First-principles data

| Formula | Theory | Remark | Result |
|---|---|---|---|
| Be3Sb on amorphous Al2O3 | r2SCAN | a learned potential made the glass | metal work function after separation from the dielectric 4.110 eV; unrelaxed W_sep 1.806 J m-2 |
| ZnTe(110) (F-43m)/SiO2(100) (P4_12_12) | r2SCAN+rVV10 | - | shortest nearest-neighbor distance across the interface 1.83 Å |
| Fm-3m VN(100) on F-43m CdSe(100) | r2SCAN+rVV10 | - | shortest nearest-neighbor distance across the interface 2.38 Å; interface dipole barrier -0.57 eV |
| YZn(110) (Pm-3m)/CaCrO4(101) (I4_1/amd) | r2SCAN+rVV10 | this method failed a lab check: work of separation | work of separation W_sep 3.53 J m-2 |